According to DFT-r2SCAN, HfSnO4 (Pmn21) has a formation energy of -2.81 eV per atom.